First-principles data

With r2SCAN, we obtain for GaSi on amorphous Al2O3 (remark: a learned potential made the glass; this method failed a lab check: effective work function on HfO₂) a metal gate effective work function of 3.90 eV.
With r2SCAN, we obtain for a-ZrO2 covered by GaSc (remark: a learned potential made the glass; this method failed a lab check: effective work function on HfO₂) a metal gate effective work function of 3.62 eV.